Q: What does r²SCAN give for Ca2NiRh3Ga4 in P-4m2?
A: The Fermi-level density of states is 0.37 per eV per atom.

Q: What does r²SCAN give for Ca8Au2Zn in Cm?
A: The Fermi-level density of states is 0.68 per eV per atom.